With HSE06 hybrid DFT, we obtain for a Ga dangling bond (backed by two As and one O) near the interface of Al2O3 on cation-terminated In0.5Ga0.5As(001) (0.5 Å into the In0.5Ga0.5As from interface 1, the upper cation-terminated (001) face of In0.5Ga0.5As against Al2O3, total charge 0, reaction: Ga• + HF → Ga-F + H) (remark: one path at one site in one model; an end point may not be fully relaxed; not checked against measurements) a reaction energy from separated reactants to separated products of 0.71 eV.